Simulation summary

compound	space group	system	method	remark	substitution energy [eV]
hexagonal Mn$_3$Ge	-	substitutional Be on the Ge site (BeGe), 1 in 6	r2SCAN+rVV10	-	0.81
Al$_5$NAs$_3$Sb	P1, #1	substitutional Bi on the Sb site (BiSb), 1 in 4	LDA	doubtful: it includes the strain energy of another functional's geometry	0.57
L12 Ni$_3$Ge	-	substitutional Nb on the Ni site (NbNi), 1 in 24	PET-OMat-S (machine-learned potential)	-	0.53
NbScAs	P4/nmm, #129	substitutional Hf on the Sc site (HfSc), 1 in 8	PET-OMAD-S (machine-learned potential)	-	0.46